Crystal  Symmetry  Method  Density of Dy d states at the Fermi level [per eV per Dy atom]
Dy3MgBi4  R3m  DFT-r2SCAN  0.21
Dy2SiTe  R-3m  DFT-r2SCAN  0.14